Calculations on a neutral Mo vacancy in Mo2Al (P-3m1) (27-atom cell) with GGA-PBEsol yield an electronic DOS in a window of about ±0.4 eV centered on the Fermi energy of 0.537 states/eV per atom.
Calculations on Hf₂PtSi₂ (P4/mbm, #127) with MS-B86bl yield an electronic DOS in a window of about ±0.4 eV centered on the Fermi energy of 0.368 states/eV per atom.
Calculations on Ta7W5 (Cmmm) with GGA-PBEsol yield an electronic DOS in a window of about ±0.4 eV centered on the Fermi energy of 0.800 states/eV per atom.
With r2SCAN+SOC, we obtain for the neutral Ar interstitial in Ti₁₀Al₃Sb₃ (P6̄2m, #189) (cell size N_atoms = 32) an electronic DOS in a window of about ±0.4 eV centered on the Fermi energy of 0.705 states/eV per atom.
With r2SCAN+SOC, we obtain for a neutral vacancy on the Br sublattice in a sheet of AgBrCl (cell size N_atoms = 36) an electronic DOS in a window of about ±0.4 eV centered on the Fermi energy of 0.749 states/eV per atom.
Calculations on a Pt atom occupying an Ir lattice site in Ru₃Ir₂Co (P3̄m1, #164) (doped with 25% platinum) with TM yield an electronic DOS in a window of about ±0.4 eV centered on the Fermi energy of 1.129 states/eV per atom, a DOS spin polarization near E_F of -7.22 %, a net spin magnetization integrated over the cell of 2.616 μB and a maximum spin magnetic moment on a single atom of 1.438 μB.
With HISS, we obtain for an O atom occupying a N lattice site (site 1 of 2) in Al₅N₄As (Cm, #8) (on 1 of 12 sublattice sites) an electronic DOS in a window of about ±0.4 eV centered on the Fermi energy of 0.044 states/eV per atom.
With HSE, we obtain for a Ti atom occupying a Si lattice site in dizirconium silicide (Zr₂Si) (I4/mcm, #140) (on 1 of 8 sublattice sites) an electronic DOS in a window of about ±0.4 eV centered on the Fermi energy of 0.560 states/eV per atom.
With DFT-LDA, we obtain for TiCoSi (C2/m, #12) an electronic DOS in a window of about ±0.4 eV centered on the Fermi energy of 0.699 states/eV per atom.
Calculations on a Co atom occupying an In lattice site in indium bismuthide (InBi) (P4/nmm, #129) (on 1 of 16 sublattice sites) with r²SCAN (remark: doubtful: it relaxed to a cell whose proportions differ from the given one's by over 8%) yield an electronic DOS in a window of about ±0.4 eV centered on the Fermi energy of 0.409 states/eV per atom.
Calculations on a neutral vacancy on the O sublattice (4-fold site) in Sr₂IrInO₆ (C2/m, #12) (cell size N_atoms = 30) with GGA-PBEsol yield an electronic DOS in a window of about ±0.4 eV centered on the Fermi energy of 0.510 states/eV per atom, a DOS spin polarization near E_F of -35.44 %, a net spin magnetization integrated over the cell of 3.964 μB and a maximum spin magnetic moment on a single atom of 0.705 μB.
Calculations on a Li atom occupying an Al lattice site in D0c Pt₃Al (doped with 12.5% lithium) with HSE yield an electronic DOS in a window of about ±0.4 eV centered on the Fermi energy of 0.496 states/eV per atom.
With MS0, we obtain for NaBaNb₂O₆ (P4/mmm, #123) an electronic DOS in a window of about ±0.4 eV centered on the Fermi energy of 0.176 states/eV per atom.
Calculations on a Ru atom occupying an Ir lattice site in rutile-type iridium oxide (on 1 of 8 sublattice sites) with r²SCAN yield an electronic DOS in a window of about ±0.4 eV centered on the Fermi energy of 0.463 states/eV per atom.
Calculations on a Ru atom occupying a Co lattice site (next to 2 Co, 4 Fe and 6 Pd) in Fe₂Co₃Pd₃ (P4̄m2, #115) (on 1 of 12 sublattice sites) with r²SCAN yield an electronic DOS in a window of about ±0.4 eV centered on the Fermi energy of 0.650 states/eV per atom, a DOS spin polarization near E_F of -54.23 %, a net spin magnetization integrated over the cell of 50.72 μB and a maximum spin magnetic moment on a single atom of 3.359 μB.
Calculations on MnFe₅Ni₄ (Pmmm, #47) with GGA-PBEsol (remark: doubtful) yield an electronic DOS in a window of about ±0.4 eV centered on the Fermi energy of 0.944 states/eV per atom, a DOS spin polarization near E_F of -12.56 %, a Hill shear modulus of 114.5 GPa, a Young's modulus (Voigt–Reuss–Hill average) of 289.9 GPa, a maximum spin magnetic moment on a single atom of 2.534 μB and a Poisson's ratio (Voigt–Reuss–Hill average) of 0.266.